Computed values

HfO2 in Pca21, Y on Hf's site next to a vacancy of O, charge +2, spin 1/2, on the O site with 3 Hf at a mean 2.10 Å, about C1 symmetry by r2SCAN on HSE06 geometries (remark: the electron may be partly the host's own) => total spin population on the Hf atoms -0.03 electrons, total spin population on the O atoms 1.03 electrons, total spin population on the Y atoms 0.00 electrons